Simulation summary

compound  system  method  remark  result
H-covered Si(110) with one adatom bound to each topmost Si  etch step (*Si)(*SiH)2SiH + CF2(g) → (*Si)(*SiH)SiH-CF2-*SiH (CF2 inserting into the Si-Si chain bond), periodic slab with a lateral area of 1.25 nm²  RPBE//r2SCAN+rVV10  not checked against measurements  reactant adsorption energy (negative if bound) 0.09 eV; ΔE_rxn from isolated reactants to product -0.79 eV
(101) surface of α-cristobalite SiO2 with 4.9 Q³ silanols per nm²  reaction O-H* + Si2Cl6 → O-SiCl3* + SiHCl3 (first ligand exchange; SiCl3 = trichlorosilyl), periodic cell with a 1.63 nm² cross section  rev-vdW-DF2//r2SCAN+rVV10  not checked against measurements  reactant adsorption energy (negative if bound) -0.54 eV; E(separated products) − E(separated reactants) -1.16 eV; reaction energy from separated reactants to separated products at the most favorable site found -1.28 eV; reaction energy from isolated reactants to adsorbed products (before desorption) -1.46 eV; desorption energy of the gas-phase product 0.30 eV
clean silicon-terminated germanium (001) surface, 2×1  reaction SiH3CH3(g) → SiH2CH3* + H* (dissociative adsorption) at the two atoms of one dimer (bare Si and bare Si), 2.56 nm² slab cell  r2SCAN+rVV10  not checked against measurements  adsorption energy before reaction (negative if bound) -0.60 eV; energy of reaction, from isolated reactants to product -2.36 eV
otherwise H-covered 4H-SiC(000-1) with bilayer steps  reaction SiH2Cl2(g) → SiHCl2* + H* (dissociative adsorption; SiHCl2 goes to the Si atom and H to the C atom) at an atom of a step's edge and the lower terrace's nearest (bare Si and bare C), 2.62 nm² cell  HSE06-D3(BJ)//r2SCAN+rVV10  not checked against measurements  adsorption energy before reaction (negative if bound) -0.61 eV; energy of reaction, from isolated reactants to product -4.00 eV